First-principles data

r2SCAN with HSE06 band edges gives Sn on Bi's site in tetragonal zircon BiVO4 (I41/amd) (in the growth that favours it most) a defect formation energy of the +1 charge state for E_F at the valence band edge of -0.82 eV.
r2SCAN+rVV10 with HSE06 band edges predicts that O_Br in ZnBr₂ (No. 142) (Wyckoff 16d, x = 0, y = 0.25, z = 0.0, optimal growth conditions for forming this defect) has a defect formation energy of the +2 charge state for E_F at the valence band edge of 2.34 eV and a defect formation energy of the +1 charge state for E_F at the valence band edge of 2.14 eV.
r2SCAN with HSE06 band edges gives Sb on Ge's site in Ge2SiO6 (C2/c) (in the growth that favours it most) a defect formation energy of the +1 charge state for E_F at the valence band edge of -1.40 eV, a defect formation energy of the 0 charge state for E_F at the valence band edge of 1.90 eV and a defect formation energy of the -1 charge state for E_F at the valence band edge of 5.47 eV.
r2SCAN with HSE06 band edges predicts that La_Ba in BaLa₂In₂O₇ (No. 136) (growth conditions giving the lowest defect formation energy) has a defect formation energy of the +1 charge state for E_F at the valence band edge of -1.90 eV and a defect formation energy of the 0 charge state for E_F at the valence band edge of 2.17 eV.